Mg5Hg3S7Se (#156), -1% (0001) biaxial strain; PBE0@PBE; calculated band gap: 2.19 eV
BaPdAs (P-6m2); DFT-LDA; calculated band gap: 0.00 eV
C22H12O2 (#1); SCC-DFTB+LJ (tight binding); calculated band gap: 1.91 eV
RhTiLiGe (#216), cell parameters taken from LiHfRhGe; DFT-LDA (remark: doubtful); hole mass (harmonic mean over directions): 1.099 m_e
CuPt (#12); DFT (r2SCAN); shortest distance from Pt to another atom: 2.633 Å
HgCd4S2Te3 (R3m); Stillinger-Weber (force field); bulk modulus: 48 GPa
LiAl2NbO6 (R3); DFT (PBEsol); hole mass (harmonic mean over directions): 2.300 m_e; shear modulus (Hill average): 84.72 GPa; Young's modulus (Hill average): 217.4 GPa; elastic constant C11: 319.3 GPa; elastic constant C12: 145.4 GPa
Ge3Si (P21/m); DFT-LDA (remark: without LO-TO splitting); top optical phonon: 477 cm⁻¹
AuLaSe2 (#58); hybrid DFT (HSE06); calculated smallest direct gap: 2.405 eV
SnZn4Au5 (#123); vdW-DF-cx (remark: doubtful: it includes the strain energy of another functional's geometry); energy of formation: -0.19 eV per atom
Pb3STeSe (#12), +1.2% (100) biaxial strain; DFT (PBEsol); volume: 29.3 Å³ per atom
SnRh2Cr (#225); DFT (r2SCAN); net moment: 1.02 μB per atom